Calculated properties

formula; symmetry; method; ΔEf [eV atom⁻¹]; measured
NiHoGe₃; #65; DFT (r2SCAN); -0.60; -
post-perovskite MgGeO3; Cmcm; DFT (r2SCAN); -2.21; MgGeO3 (phase not stated): formation enthalpy = -1208.3 kJ/mol (298 K)
AlCuPt₂; #123; DFT (r2SCAN); -0.75; -
SnAg₂Te₂S; #36; DFT (r2SCAN); -0.19; -
ordered In₀.₉₃₇₅Ga₀.₀₆₂₅Sb; #8; r2SCAN+rVV10; -0.19; -
AlNb₄C₂; #194; DFT (r2SCAN); -0.54; -
Sc₅BS₄; #87; DFT (r2SCAN); -1.87; -
Sn₃PtCa₃; #12; r2SCAN+rVV10; -0.87; -
Lu8CoGe3O20; P1; DFT (r2SCAN); -3.04; -
Zr₂ScSb; #63; DFT (r2SCAN); -0.63; -
SnMgBi₂O₆; #14; r2SCAN+rVV10; -1.86; -
GdSeI; #59; r2SCAN+rVV10; -1.91; -
ordered AgAlSe₁.₅S₀.₅; #5; r2SCAN+rVV10; -0.76; -
ZnMnSi2O6; P21/c; r2SCAN+U; -2.62; -
CdCu₂SiS₄; #121; hybrid DFT (HSE06); -0.66; -
AlMnCl₆; #1; r2SCAN+rVV10; -1.62; -
ScTaC; P-3m1; DFT (r2SCAN); -0.64; -
Cu₂LiF₅; #63; DFT (r2SCAN); -2.12; -
ordered Sc₀.₁₂₅Ga₀.₈₇₅N; #8; hybrid DFT (HSE06); -0.68; -
CuK₂P₄O₁₂; #14; DFT (r2SCAN); -2.20; -
In₂Ag₂Sr; #62; DFT (r2SCAN); -0.35; -
SnCu₂Tl₂S₄; #42; r2SCAN+rVV10; -0.41; -
LuSr₄Ba₁₁O₁₆; #139; r2SCAN0; -2.79; -
TlCsO; #12; DFT (r2SCAN); -1.09; -
TiSrO₃; #148; DFT (r2SCAN); -3.33; TiSrO3 (Pm-3m): formation enthalpy = -400.9 kcal/mol (298 K)
PdTc₂Ti₃; #123; DFT (r2SCAN); -0.65; -
La4Ni3O10; I4/mmm; DFT (r2SCAN); -2.68; -
SnBa₃O₅; #140; DFT (r2SCAN); -2.54; -
Zn₉Ni₂Zr₃; #71; DFT (r2SCAN); -0.31; -
forsterite (Mg₂SiO₄); -; DFT (r2SCAN); -3.08; formation enthalpy = -520.02 kcal/mol, or -3.2215 eV/atom (298.15 K)
Ga₃Ru₄Ta; #139; DFT (r2SCAN); -0.51; -
Ta2NbSe2S4; Cm; r2SCAN+D4; -1.14; -